DFT results

1. Fe2Pd5 (I4/mmm, No. 139): r2SCAN, with independent particles optical constant k of the film at 193 nm 1.65, index of refraction of the film at 193 nm 1.01, thickness for OD 3 at 193 nm 69 nm
2. CuGa3As2Te2 (P-4m2), (001) surface: r2SCAN meta-GGA γ_surf 0.41 J/m2